[r²SCAN+rVV10] hydroxylated α-cristobalite SiO2(101) (single silanols, 4.9 OH/nm²), reaction O-H* + AsCl3 → O-AsCl2* + HCl (first ligand exchange), lateral cell size 1.63 nm²: highest occupied level of the slab relative to the vacuum level after the reaction and removal of any gaseous product = -7.87 eV, E_LUMO of the reacted slab vs. vacuum (any gas-phase product removed) = -2.49 eV, Δμz per cell (z outward, surface after the step minus surface before, any gaseous product removed) = 0.22 e Å
[r²SCAN+rVV10] β-Si3N4(0001) with 6.0 NH2 and 6.0 NH per nm², reaction N-H* + SiH3Me → N-SiH2Me* + H2 (first ligand exchange), 1.50 nm² cell: highest occupied level of the slab relative to the vacuum level after the reaction and removal of any gaseous product = -4.45 eV, E_LUMO of the reacted slab vs. vacuum (any gas-phase product removed) = -0.59 eV, Δμz per cell (z outward, surface after the step minus surface before, any gaseous product removed) = -0.17 e Å